Simulation summary

t-PbZr0.5Ti0.5O3(001) (space group P4mm) between TiN(001) electrodes in short circuit, 16 cation planes thick, ending in (Zr,Ti)O2 below and PbO above, ordered alloy, rock-salt TiN strained to fit the film, abrupt single-domain model, polarized away from the top interface by PBEsol on r2SCAN+rVV10 geometries (remark: the same calculation in HSE06 missed its lab check; the electrode is strained by up to 5.5%; sensitive to spin; carriers spilled into the film in r2SCAN+rVV10, so barriers and fields reflect a pinned band edge, not the interface; electrons in the film probably pin an interface's barrier) => φBn at the interface where P points from the electrode into the film 0.04 eV, Φn (P pointing toward the interface) -0.29 eV, hole Schottky barrier height with polarization pointing away from the interface 2.35 eV, Schottky barrier for holes ΦBp (P toward the contact) 2.68 eV
short-circuited Ru(0001)/Pca2_1-Hf0.5Zr0.5O2(111)/Ru(0001) heterostructure, 6 cation planes thick, ordered alloy, hcp Ru strained to fit the film, abrupt single-domain model, polarization counted from cubic fluorite, with Sr in place of all the outermost cations and 1 O removed for each outermost cation at its top interface, polarized toward the top interface by PBEsol with a finer k-mesh on r2SCAN+rVV10 geometries (remark: the same calculation in HSE06 missed its lab check; rough, as the potential in the film isn't linear) => φBn at the interface where P points from the electrode into the film 1.42 eV, Φn (P pointing toward the interface) 2.41 eV, hole Schottky barrier height with polarization pointing away from the interface 2.68 eV, Schottky barrier for holes ΦBp (P toward the contact) 1.69 eV